Calculations on Mg3ZnS3Te (Pm) with r2SCAN yield a density of 3.104 g/cm³, a nearest-neighbor distance averaged over all atoms of 2.434 Å, a cell length a of 6.613 Å, a b lattice parameter of 4.128 Å, a unit cell dimension c of 7.095 Å and a conventional unit-cell parameter β of 90.50 deg.